Formula & Space group & Method & Remark & ΔE$_f$ [eV atom⁻¹] \\
\hline
KZnP & P63/mmc & r2SCAN & - & -0.59 \\
Mg$_2$Cd$_2$S$_3$Se & Amm2 & rSCAN & - & -1.19 \\
Ag2In2SSe3 & C2 & r2SCAN & - & -0.55 \\
TaRhCoZn & I$\bar{4}$m2 & r2SCAN-L & doubtful: it includes the strain energy of another functional's geometry & -0.35 \\
BaRh$_2$Si$_2$ & P2$_1$/c & BEEF-vdW & doubtful: it includes the strain energy of another functional's geometry & -0.84 \\
NbRh$_2$Zn & I4/mmm & PBEsol & - & -0.53 \\
FePtPdNi & I$\bar{4}$m2 & PBEsol & - & -0.12 \\
Sc$_3$TiCo$_{16}$Au$_4$ & P$\bar{4}$3m & PBEsol & - & -0.20 \\
Ti$_2$CoNi$_2$Si$_4$ & P3m1 & HSE06 & doubtful: it includes the strain energy of another functional's geometry & -0.58 \\
PtAg & R$\bar{3}$m & PET-OMat-S (machine-learned potential) & - & -0.02 \\
Ca2Ni3O8 & C2/m & r2SCAN+rVV10 & - & -1.75 \\
Ta$_2$Ni$_3$Zn & P6$_3$/mmc & r2SCAN & - & -0.21 \\
Ca2Au2Zn & P4/mbm & MS0 & doubtful: it includes the strain energy of another functional's geometry & -0.63 \\
Ca5Zn4Ge & P4/mmm & BEEF-vdW & doubtful: it includes the strain energy of another functional's geometry & -0.32 \\
MnV$_2$Co$_6$Ge$_3$ & Immm & r2SCAN+rVV10 & doubtful: it includes the strain energy of another functional's geometry & -0.32 \\
GdNbO$_4$ & I4$_1$/amd & BEEF-vdW & doubtful: it includes the strain energy of another functional's geometry & -3.16 \\